First-principles data

Task: estimate the r2SCAN+U+rVV10 result for monoclinic lead manganite (PbMnO3) (P2/c).
Answer: magnetization M 0.60 μB/atom

Task: estimate the r2SCAN meta-GGA result for tetragonal BaIrPtGe2 (I-4m2) (remark: metallic, and in good metals electrons carry most of the heat).
Answer: Pugh's ratio B/G 1.82, longitudinal sound velocity 3.66 km s⁻¹, speed of sound (transverse waves) 2.06 km s⁻¹, mean acoustic wave velocity 2.30 km s⁻¹, characteristic Debye temperature Θ 244 K and minimum lattice thermal conductivity 0.55 W/(m·K)

Task: estimate the r2SCAN meta-GGA result for rhombohedral Cs2YCd3F12 (R-3m).
Answer: optical absorption per unit volume of a small spherical particle in water between 400 and 700 nm 3.3 μm²/μm³ and optical absorption per unit volume of a small spherical particle in water between 700 and 1350 nm 4.0 μm²/μm³

Q: What does r2SCAN + SOC give for tetragonal TiNi15Zn4 (P4/mmm)?
A: The MAE density is -0.011 MJ/m³, the E_MAE is -0.0011 meV per magnetic atom and the spin part of the magnetisation is 0.31 T.

Q: What does r2SCAN meta-GGA give for orthorhombic Ca2LaAg4 (Immm)?
A: The spectral reflectance R(λ) at 450 nm is 61 %, the spectral reflectance R(λ) at 550 nm is 63 %, the spectral reflectance R(λ) at 633 nm is 66 % and the spectral reflectance R(λ) at 650 nm is 67 %.

Task: estimate the r2SCAN meta-GGA result for K2HgO2 (I4/mmm).
Answer: electron density-of-states effective mass 3.5 m0, NC (300 K) 1.7e+20 cm⁻³, energy offset of the second conduction band from the first 1.83 eV, mh* 4.6 m0, hole density-of-states effective mass 8.5 m0 and hole effective density of states (Nv) at room temperature 6.2e+20 cm⁻³

Task: estimate the r2SCAN+rVV10 shifted to the HSE06 gap result for monoclinic C11H15ClN2O2 (P21/m).
Answer: n (E ∥ b, λ = 589 nm) 1.57, refractive index n at 39° from [100] (λ = 589 nm) 2.04 and index of refraction at 589 nm for light polarized 27° from the c-axis 2.18

Q: What does r2SCAN meta-GGA give for orthorhombic Sc3Pd4Si4 (Immm)?
A: The unscreened free-carrier plasma energy ħω_p is 3.06 eV, the smallest principal Drude plasma energy ħω_p is 2.39 eV, the position of the lowest plasmon resonance is 17.24 eV, the solar absorptance of an opaque sample is 50 %, the daylight transmittance of a 10 nm film is 24 % and the hyperbolic window width is 0.00 eV.

Q: What does r2SCAN+rVV10 give for monoclinic SnTaSe4 (C2/m)?
A: The K0 is 34 GPa.

Task: estimate the r2SCAN+rVV10 shifted to the HSE06 gap result for orthorhombic Na2ScCl5 (Cmcm).
Answer: energy at which direct absorption first reaches 1 per micrometre 5.42 eV, calculated absorption edge offset above Eg 0.33 eV, energy at which direct absorption first reaches 10 per micrometre 5.63 eV, absorption coefficient at 589 nm from direct transitions 0.00 per μm and ideal solar conversion efficiency of a 0.5 micron thick PV cell without phonon-assisted absorption 0.0 %

Q: What does HSE06 hybrid DFT give for orthorhombic RaPdCl5 (Immm)?
A: The calculated band gap Eg is 1.42 eV.

Task: estimate the r2SCAN meta-GGA result for Y3Co13B2 (P6/mmm).
Answer: B local moment -0.07 μB

Q: What does r2SCAN meta-GGA give for tetragonal La2Pd3GaAs4 (P-4m2)?
A: The electric field gradient Vzz at La is 1.27 ×10²¹ V/m², the η of the EFG at La is 0.53, the abs(CQ) for La is 6.32 MHz, the max. NQR freq. (La) is 1.31 MHz, the electric field gradient Vzz at Ga is -6.58 ×10²¹ V/m² and the η of the EFG at Ga is 0.00.

Q: What does r2SCAN meta-GGA give for hexagonal GaZr4N2S (P-6m2)?
A: The intraband plasma frequency is 4.10 eV, the root mean square (RMS) electron velocity on the Fermi surface is 5.33 ×10⁵ m/s, the ρλ is 16.9 ×10⁻¹⁶ Ω m², the minimum unscreened plasma frequency is 2.35 eV, the maximum plasma frequency is 4.73 eV and the product of resistivity and electron mean free path along the most favourable axis is 12.8 ×10⁻¹⁶ Ω m².

Task: estimate the r2SCAN meta-GGA result for Zr3Ti2Sn3 (P63/mcm) (remark: metallic, and in good metals electrons carry most of the heat).
Answer: Pugh's ratio B/G 1.91, longitudinal sound velocity 5.24 km s⁻¹, speed of sound (transverse waves) 2.91 km s⁻¹, mean acoustic wave velocity 3.24 km s⁻¹, characteristic Debye temperature Θ 350 K and minimum lattice thermal conductivity 0.81 W/(m·K)

Task: estimate the r2SCAN+rVV10 result for rhombohedral platinum(II) bromide (PtBr2) (R-3m).
Answer: K0 16 GPa